crystal, system, method, remark, binding energy Eb of the zirconium 3d5/2 level with respect to the vacuum level of the surface without adsorbates (calibrated to one measured line) [eV]
bare monoclinic-phase ZrO2 (-111) substrate, "surface Zr atom (bonded to 6 O, and to Cl of the adsorbate; 1.0 Å below the adsorbate-free surface's top heavy atom; one of 2 alike) beside intact adsorbed MoO2Cl2, adsorption density 0.75 nm⁻²", HSE06 ΔSCF on r²SCAN+rVV10 geometries, "its lab check passed, but had no case like this; its calibration, in a metal, may not carry over; at best metastable, as a reacted form is lower; less sure for a transition metal in a compound", 186.84